Calculated properties

Within HSE06 ΔSCF on r2SCAN geometries, substitutional Ca on the Al site complexed with substitutional Hf on the Al site (Ca_Al–Hf_Al) in alpha-Al2O3 (charge 0, atom: Ca with 6 O at 2.06 to 2.36 Å, part of the defect) (remark: such values missed their lab check, which had only other elements) is found to have a ΔEB(Ca 2p) relative to Ca_Al (q = -1) of 0.62 eV.
La on Ca's site next to a vacancy of Ca in CaF2 (space group Fm-3m) (charge -1, atom: Ca with 8 F at 2.25 to 2.41 Å, 3.8 Å from the defect) was studied in PBEsol ΔSCF on r2SCAN geometries (remark: such values missed their lab check, which had only other elements), where its ΔBE(Ca 2p) vs. defect-free bulk equals -0.65 eV.